* Nb$_{6}$IrRh (space group Pm-3, #200): r²SCAN mass density 10.38 g/cm3, ⟨d$_{NN}$⟩ 2.646 angstrom, cell parameter a 5.147 angstrom, mean nearest-neighbour (NN) distance of rhodium for a coordination number of 12 2.878 angstrom, mean nearest-neighbour (NN) distance of iridium for a coordination number of 12 2.876 angstrom
* ZrWN (space group P31m): r²SCAN mass density 11.64 g/cm3, ⟨d$_{NN}$⟩ 2.142 angstrom, cell parameter a 5.316 angstrom, cell parameter along the c axis 5.054 angstrom, mean bond length between the Zr site and its 3 nearest neighbours 2.263 angstrom
* Pt$_{4}$Ge$_{4}$Te$_{3}$S (space group R3, #146): r²SCAN mass density 10.29 g/cm3, ⟨d$_{NN}$⟩ 2.522 angstrom, cell parameter a 8.745 angstrom, cell parameter along the c axis 10.87 angstrom, mean nearest-neighbour (NN) distance of tellurium for a coordination number of 4 2.660 angstrom, mean nearest-neighbour (NN) distance of sulfur for a coordination number of 4 2.571 angstrom
* Hg2Zn2SSe3 (space group R3m): r²SCAN mass density 6.618 g/cm3, ⟨d$_{NN}$⟩ 2.500 angstrom, cell parameter a 4.111 angstrom, cell parameter along the c axis 41.20 angstrom, mean bond length between the Hg site and its 4 nearest neighbours 2.620 angstrom
* SrY$_{2}$Se$_{4}$ (space group Fd-3m, #227): r²SCAN mass density 4.266 g/cm3, ⟨d$_{NN}$⟩ 2.892 angstrom, cell parameter a 12.19 angstrom, mean bond length between the Y site and its 6 nearest neighbours 2.884 angstrom [expt.: SrY2Se4 (CaFe2O4 type, Pnma): density = 5 g/cm³ (X-ray density)]
* Cs2K2AuCl3 (space group P4/mmm): HSE mass density 3.320 g/cm3, ⟨d$_{NN}$⟩ 3.431 angstrom, cell parameter a 6.863 angstrom, cell parameter along the c axis 6.876 angstrom, mean nearest-neighbour (NN) distance of potassium for a coordination number of 6 3.434 angstrom, mean nearest-neighbour (NN) distance of cesium for a coordination number of 6 3.434 angstrom
* Ge2InSbSe5 (space group R3m): rVV10 mass density 5.403 g/cm3, ⟨d$_{NN}$⟩ 2.756 angstrom, cell parameter a 4.043 angstrom, cell parameter along the c axis 50.60 angstrom, mean bond length between the In site and its 6 nearest neighbours 2.866 angstrom
* BaCd$_{3}$Te$_{4}$ (space group Cmmm, #65): r²SCAN mass density 6.387 g/cm3, ⟨d$_{NN}$⟩ 3.064 angstrom, cell parameter a 9.036 angstrom, b-axis lattice constant 12.57 angstrom, cell parameter along the c axis 4.509 angstrom, mean bond length between the Cd site and its 6 nearest neighbours 3.121 angstrom